Compound, Symmetry, Functional, States at the Fermi level per eV per atom of its element (Sm 5d), States at the Fermi level per eV per atom of its element (Os 5d), States at the Fermi level per eV per atom of its element (O 2p)
O10Os2Sm3, "P-1, #2", r²SCAN, 0.048, 0.74, 0.14